compound & symmetry & system & experiment & method & remark & result \\
\hline
MgCdY$_6$Al$_4$ & P4/mmm, No. 123 & - & - & PBEsol & - & density of states within about 0.4 eV of the Fermi energy 0.585 states/eV per atom; modulus of rigidity (Hill average) 33.09 GPa; Hill Young's modulus E$_H$ 84.29 GPa; elastic stiffness c11 81.25 GPa; elastic stiffness c12 49.85 GPa; elastic stiffness c13 55.19 GPa \\
TaVB$_4$ & Pmma, No. 51 & - & - & AM05 & - & density of states within about 0.4 eV of the Fermi energy 0.406 states/eV per atom \\
Cu$_5$Al$_6$ & Immm, No. 71 & on the lattice of Pt5Al6 & - & r2SCAN+rVV10 & - & density of states within about 0.4 eV of the Fermi energy 0.280 states/eV per atom \\
Ni$_{12}$In$_2$AlGa & I4/mmm, No. 139 & -1.6% biaxial strain in the (001) plane & - & PBEsol & - & density of states within about 0.4 eV of the Fermi energy 1.037 states/eV per atom; spin polarization around the Fermi energy -25.12 %; maximum spin magnetic moment on a single atom 0.309 Bohr magnetons; E$_{strain}$ 4.055 meV per atom; mean biaxial stress (tension positive) -3.353 GPa \\
NbMoCo8Al2 & P3m1 & - & - & HSE06 & - & density of states within about 0.4 eV of the Fermi energy 0.365 states/eV per atom; spin polarization around the Fermi energy 1.52 %; maximum spin magnetic moment on a single atom 2.124 Bohr magnetons \\
TaSe$_5$ & Cmcm, No. 63 & at 4.5 GPa & - & LDA & - & density of states within about 0.4 eV of the Fermi energy 0.336 states/eV per atom \\
TaTi$_2$Mo$_{13}$ & P4/mmm, No. 123 & - & - & PBEsol & doubtful & density of states within about 0.4 eV of the Fermi energy 0.589 states/eV per atom \\
MnRhCoAl & F-43m & - & - & r2SCAN & - & density of states within about 0.4 eV of the Fermi energy 0.650 states/eV per atom; spin polarization around the Fermi energy 14.39 %; maximum spin magnetic moment on a single atom 3.393 Bohr magnetons \\
ZrVN2 & P3m1 & +2% biaxial strain in the (0001) plane, other dimensions held & - & rSCAN & - & density of states within about 0.4 eV of the Fermi energy 0.601 states/eV per atom \\
MnPt$_3$ & P4/mmm, No. 123 & +2.4% biaxial strain in the (001) plane & unstrained MnPt3 (Cu3Au type, Pm-3m): ordered moment 3.6 μB (for Mn, 77 K, atomically ordered) & PBEsol & - & density of states within about 0.4 eV of the Fermi energy 0.910 states/eV per atom; maximum spin magnetic moment on a single atom 3.313 Bohr magnetons; mean biaxial stress (tension positive) 6.930 GPa \\
Nb10Mo & C2/m & at 2 GPa & - & r2SCAN+SOC & - & density of states within about 0.4 eV of the Fermi energy 1.242 states/eV per atom \\
Co$_8$Pd$_3$ & C2/m, No. 12 & - & - & PBEsol & - & density of states within about 0.4 eV of the Fermi energy 1.057 states/eV per atom; spin polarization around the Fermi energy -68.37 %; maximum spin magnetic moment on a single atom 1.754 Bohr magnetons \\